Crystal	Case	Method	Remark	Result
bare Ru(0001)	reaction HfCpCl3 → C5H4Cl3Hf* + H* (by C-H scission; HfCpCl3 = trichloro(cyclopentadienyl)hafnium) at a full inhibitor layer of butanethiol (bound by BuSH → C4H9S* + ½ H2; 5.7 per nm²), 1.57 nm² cell	optB88-vdW//r²SCAN+rVV10	not checked against measurements; from a constrained structure, not a true saddle; the inhibitors move aside, over an unknown barrier	transition-state energy referenced to the reactants at infinite separation 5.18 eV; barrier height measured from the adsorbed state 5.82 eV; shift of the transition-state energy by the inhibitor, inhibited less uninhibited surface, each at its best site 6.91 eV
amorphous SiO2 with 4.1 OH per nm²	reaction O-[C5H15N2Si]* + HfCl4 → O-HfCl3* + [C5H15N2Si]Cl at a full inhibitor layer of tris(dimethylamino)(methyl)silane (bound by SiMe(NMe2)3 + H* → SiC5H15N2* + C2H7N; 1.4 per nm²), less one molecule per cell,, 1.45 nm² cell	optB88-vdW//r²SCAN+rVV10	not checked against measurements; one patch of a glass that a learned potential made; the slab has a lower form	transition-state energy referenced to the reactants at infinite separation 0.37 eV; barrier height measured from the adsorbed state 1.83 eV; ΔE_rxn (separated reactants → adsorbed products) -0.53 eV; reaction energy from the separated reactants to the separated products 0.61 eV
a-HfO2 with a surface OH coverage of 6.7 per nm²	reaction O-[C3H9Si]* + HfI4 → O-HfI3* + [C3H9Si]I at a full inhibitor layer of (dimethylamino)trimethylsilane (bound by SiMe3(NMe2) + H* → SiC3H9* + C2H7N; 2.5 per nm²), slab cell with a surface area of 1.19 nm²	rev-vdW-DF2//r²SCAN+rVV10	not checked against measurements; from a constrained structure, not a true saddle; one patch of a glass that a learned potential made	transition-state energy referenced to the reactants at infinite separation 0.28 eV; barrier height measured from the adsorbed state 0.82 eV
clean (110) facet of W	reaction Hf(MeCp)2Me(OMe) → Hf(MeCp)2(OMe)* + Me* (Hf(MeCp)2Me(OMe) = methoxo(methyl)bis(methylcyclopentadienyl)hafnium) at a full inhibitor layer of acetylacetone (enol) (bound by Hacac → C5H7O2* + ½ H2; 2.7 per nm²), slab cell with a surface area of 1.48 nm²	r²SCAN+rVV10	not checked against measurements; a higher saddle may lie on the way; from a constrained structure, not a true saddle; the inhibitors move aside, over an unknown barrier	transition-state energy referenced to the reactants at infinite separation 2.12 eV; barrier height measured from the adsorbed state 2.95 eV; shift of the transition-state energy by the inhibitor, inhibited less uninhibited surface, each at its best site 5.20 eV
Mo native oxide, modeled as a-MoO3 with 4.1 OH/nm²	reaction O-H* + MoO2Cl2 → O-MoO2Cl* + HCl at a full inhibitor layer of 3-hexyne (bound by hexyne + H* → C6H11*; 2.7 per nm²), less one molecule per cell,, slab cell with a surface area of 1.46 nm²	HSE06-D3(BJ)//r²SCAN+rVV10	not checked against measurements; from a constrained structure, not a true saddle; one patch of a glass that a learned potential made; the products lie above the transition state	transition-state energy referenced to the reactants at infinite separation 0.21 eV; shift of the transition-state energy by the inhibitor, inhibited less uninhibited surface, each at its best site -0.05 eV
glassy Si3N4	reaction Si-N + HF → Si-F + H-N of one molecule with one Si-N bond, for cleavage of one 1.66 Å bond selected for a low transition-state energy, where the attacked Si has 4 N neighbors and the departing N has 3 Si neighbors, with angles of 113° and 121° to the bond at that N	PBE0-D3(BJ) on r²SCAN+rVV10 geometries	barely checked against measurements; a learned potential made the glass; probably about 0.2 eV too low, to judge by coupled cluster on molecules; the attacked bond doesn't fully break	transition state energy ETS (referenced to the free gas and pristine glass) -0.21 eV; activation energy Ea from the lowest-energy pre-reaction state at the bond 0.31 eV
a-Al2O3 with a surface OH coverage of 7.2 per nm²	reaction O-H* + MoO2Cl2 → O-MoO2Cl* + HCl at a full inhibitor layer of butyl(dimethylamino)dimethylsilane (bound by SiMe2(nBu)(NMe2) + H* → SiC6H15* + C2H7N; 2.7 per nm²), less one molecule per cell,, slab cell with a surface area of 1.11 nm²	r²SCAN+rVV10	not checked against measurements; one patch of a glass that a learned potential made; the reference layer relaxed to a lower form; the slab has a lower form	transition-state energy referenced to the reactants at infinite separation -0.20 eV; barrier height measured from the adsorbed state 0.81 eV; ΔE_rxn (separated reactants → adsorbed products) -0.60 eV; reaction energy from the separated reactants to the separated products -0.35 eV
clean (111) facet of Cu	reaction Hf(NMe2)4 → C8H23HfN4* + H* (by C-H scission; Hf(NMe2)4 = tetrakis(dimethylamido)hafnium) at a full inhibitor layer of CF3COOH (bound by CF3COOH → C2O2F3* + ½ H2; 6.1 per nm²), slab cell with a surface area of 1.48 nm²	optB88-vdW//r²SCAN+rVV10	not checked against measurements; a higher saddle may lie on the way; a surface atom is drawn up, over an unknown barrier; an unconfirmed saddle; the inhibitors move aside, over an unknown barrier	transition-state energy referenced to the reactants at infinite separation 1.71 eV